Compound, Space group, Method, Heat of formation [eV atom⁻¹]
Nd3CuO6, "C2/m, no. 12", r²SCAN, -2.8
Mn5OsN2, Cmmm, r²SCAN, -0.4
Mg6V11TcO36, "Cm, no. 8", r²SCAN, -2.6
CuCdZnTe3, "Cm, no. 8", r2SCAN+rVV10, -0.3